{"compound": "cubic Ge3N4", "space_group": "I-43d", "measured": "Ge3N4 (phase not stated): static permittivity = 6.5 (film)", "method": "DFT (PBEsol)", "static dielectric constant κ": 12.3}
{"compound": "4H-ZnS", "system": "+4.5% shear, axes [11-20] and [1-100]", "measured": "unstrained ZnS (cubic, F-43m): static permittivity = 8.32", "method": "r²SCAN+D4", "static dielectric constant κ": 8.4}